Simulation summary

## SrSiP in R3
r²SCAN results
remark: doubtful: the average over energy may be far from the value at the Fermi level itself, and can even change the other way
electronic density of states near the Fermi level (within about 0.4 eV): 0.366 states/eV per atom